First-principles data

[PBEsol+DMFT] CoSeBr (P1̄): largest screened d-shell local moment in the paramagnetic phase = 0.066 Bohr magnetons, largest instantaneous d-shell moment m_inst = 1.333 Bohr magnetons
[PBEsol+DMFT] ZrCr₂Al₄ (I4/mmm): largest screened d-shell local moment in the paramagnetic phase = 0.700 Bohr magnetons, largest instantaneous d-shell moment m_inst = 2.148 Bohr magnetons, quasiparticle mass enhancement = 1.564
[PBEsol+DMFT] (001) LaCrF₆ surface (Fm3̄m), 4.2-Å-thick slab: largest screened d-shell local moment in the paramagnetic phase = 2.918 Bohr magnetons, largest instantaneous d-shell moment m_inst = 3.001 Bohr magnetons
[PBEsol+DMFT] BaFe₂H₆ (P6/mmm): largest screened d-shell local moment in the paramagnetic phase = 1.721 Bohr magnetons, largest instantaneous d-shell moment m_inst = 2.256 Bohr magnetons
[PBEsol+DMFT] (001) Nb₂MoGe₆ surface (C222), 6.7-Å-thick slab: largest screened d-shell local moment in the paramagnetic phase = 0.218 Bohr magnetons, largest instantaneous d-shell moment m_inst = 1.780 Bohr magnetons, quasiparticle mass enhancement = 1.121
[PBEsol+DMFT] CrAu₁₂Ag₃ (P4/mmm): largest screened d-shell local moment in the paramagnetic phase = 4.426 Bohr magnetons, largest instantaneous d-shell moment m_inst = 4.494 Bohr magnetons
[PBEsol+DMFT] RuCu₆Ni₂ (Immm): largest screened d-shell local moment in the paramagnetic phase = 0.566 Bohr magnetons, largest instantaneous d-shell moment m_inst = 1.536 Bohr magnetons, quasiparticle mass enhancement = 1.633
[PBEsol+DMFT] CuPN2 (I-42d), Pd substituting for Cu, 1 in 16: largest screened d-shell local moment in the paramagnetic phase = 0.726 Bohr magnetons, largest instantaneous d-shell moment m_inst = 0.951 Bohr magnetons